1. tetragonal Hf<sub>5</sub>BN<sub>4</sub> (I4/m), oxygen atom occupying a nitrogen lattice site (O<sub>N</sub>), 1/12 substitution: r2SCAN meta-GGA density of states within about 0.4 eV of the Fermi level 0.242 states/eV per atom
2. monoclinic PtRh<sub>3</sub>Te<sub>8</sub> (C2/m), neutral boron in an interstitial position (B<sub>i</sub>), 36-atom simulation cell: rev-vdW-DF2 density of states within about 0.4 eV of the Fermi level 0.411 states/eV per atom
3. monoclinic Sn<sub>3</sub>Ga<sub>2</sub>Y<sub>4</sub>Ge (Cm): MACE-MPA-0 (machine-learned potential) transverse speed of sound in a polycrystal 2.299 km/s, elastic Debye temperature 261.0 K
4. Hf8Al (I4/mmm), (001) surface, 6.4 Å film: optB88-vdW work function 3.39 eV
5. tetragonal Al<sub>3</sub>Hf<sub>12</sub>Mg (P4/mmm), neutral hydrogen in an interstitial position (H<sub>i</sub>), 32-atom simulation cell: r2SCAN+SOC density of states within about 0.4 eV of the Fermi level 0.750 states/eV per atom
6. monoclinic RhCu<sub>2</sub>Se<sub>4</sub> (P2/m), (001)-oriented surface, 17.1-Å-thick slab: HSE06 hybrid DFT work function 5.41 eV
7. Nb8In (I4/mmm), (110) surface, 13.9 Å film: r2SCAN+rVV10 work function 4.63 eV
8. rhombohedral Ba<sub>4</sub>N<sub>2</sub>HI (R-3m), selenium atom occupying an iodine lattice site (Se<sub>I</sub>), 1/4 substitution: GGA-PBEsol (remark: doubtful: the moment doesn't fit the electron count, so bands are partly filled on this k-mesh) net spin moment of the cell 0.716 μB, largest spin moment on one atom 0.147 μB
9. orthorhombic Zn<sub>2</sub>MoTi<sub>3</sub> (Cmmm): AM05 density of states within about 0.4 eV of the Fermi level 0.839 states/eV per atom
10. monoclinic Al<sub>2</sub>B<sub>4</sub>N<sub>5</sub>As (Cm), neutral vacancy on the aluminum sublattice (V<sub>Al</sub>) (site 1 of 2), 24-atom cell, chemical potentials of the pure elements: OFR2 (remark: doubtful: it includes the strain energy of another functional's geometry) defect formation energy 4.01 eV
11. cubic ZnCdSc<sub>4</sub>O<sub>8</sub> (F-43m), neutral vacancy on the scandium sublattice (V<sub>Sc</sub>), 28-atom cell, chemical potentials of the pure elements: GGA-PBEsol defect formation energy 13.26 eV
12. hexagonal MnK<sub>6</sub>Te<sub>4</sub> (P6<sub>3</sub>mc), neutral vacancy on the tellurium sublattice (V<sub>Te</sub>) (7-fold site), 44-atom cell, chemical potentials of the pure elements: r2SCAN+rVV10 (remark: doubtful: it includes the strain energy of another functional's geometry) defect formation energy 4.28 eV
13. monoclinic AlZnCa<sub>6</sub> (C2/m), neutral zinc self-interstitial (Zn<sub>i</sub>), 32-atom cell, chemical potentials of the pure elements: PET-OMAD-S (machine-learned potential) defect formation energy 0.08 eV
14. trigonal MnKSbI<sub>6</sub> (P312), (11-20)-oriented surface, 7.6-Å-thick slab: HISS (remark: doubtful: the result may have an error that comes from the set-up or the analysis) largest spin moment on one atom 4.651 μB
15. tetragonal PbSnBe<sub>2</sub>Sb<sub>4</sub> (I-4): HSEsol computed band gap 0.00 eV
16. Cd6SSe2Te3 (P-4m2), neutral S interstitial, 24-atom cell, from the pure elements: GGA-PBEsol defect formation energy 0.98 eV
17. tetragonal Nb<sub>4</sub>Si<sub>3</sub> (I4/mmm): optB88-vdW computed band gap 0.00 eV
18. tetragonal Al<sub>5</sub>NiCoRu<sub>3</sub> (P4mm), neutral vacancy on the ruthenium sublattice (V<sub>Ru</sub>) (next to 8 Al, 1 Co and 5 Ru), 40-atom simulation cell: GGA-PBEsol density of states within about 0.4 eV of the Fermi level 0.544 states/eV per atom
19. rhombohedral Lu<sub>4</sub>Sr<sub>3</sub>O<sub>9</sub> (R32): r2SCAN meta-GGA mean electron mass 0.46 electron masses
20. tetragonal Pd<sub>2</sub>PtZr (P4/mmm): HSE06 hybrid DFT computed band gap 0.00 eV
21. Ti4Co7Ge6 (Im-3m), Sb substituting for Ge, 8.33% Sb: WC density of states within about 0.4 eV of the Fermi level 0.806 states/eV per atom
22. tetragonal MoTa<sub>5</sub>W<sub>2</sub> (P4/mmm): r2SCAN meta-GGA density of states within about 0.4 eV of the Fermi level 0.903 states/eV per atom, energy of mixing from WMo3 and WTa3 in the Fm-3m structure -62.08 meV/atom
23. SrMgPd2Ga (I-4m2), (100) surface, 8.4 Å film: HISS+SOC computed band gap 0.00 eV
24. ZnSr, (001) film, thickness ≈ 12 Å, Si substituted for the outermost Zn: optPBE-vdW (remark: doubtful: the cells may differ in a second way, such as a distortion that only some of them made, so their differences needn't come from the stated change) work function 2.55 eV